Computed values

- a-InGaZnO (In:Ga:Zn = 4:2:3), O atom (bonded to 2 In and 2 Ga at 1.94 to 2.25 Å), defect-free, quenched sample 2: LAK on r2SCAN geometries (remark: such values missed their lab check; a learned potential made the glass) ¹⁷O C_Q 3.48 MHz
- P21/c monoclinic phase of HfO2 with La dopants on 6.25% of cation sites and Nb co-dopants on 6.25%, stress-free, one quasi-random Hf28La2Nb2O64 cell: PBEsol (remark: not checked against measurements) energy relative to the polar o-phase (Pca2_1) -39.6 meV per formula unit